Compound & Space group & Theory & Phonon-limited resistivity at 300 K along the best direction in r2SCAN [μΩ cm] & Ratio of the highest to the lowest resistivity by direction in r2SCAN & Phonon-limited resistivity at 77 K by Ziman's formula in r2SCAN [μΩ cm] & Rise of the phonon-limited resistivity with temperature at 300 K in r2SCAN [% per K] & Drude lifetime of the electrons at 300 K in r2SCAN [fs] & Plasma energy in r2SCAN [eV] \\
\hline
PtSi$_2$ & Pnnm, #58 & r²SCAN & 16.57 & 2.82 & 3.83 & 0.383 & 10.9 & 4.07 \\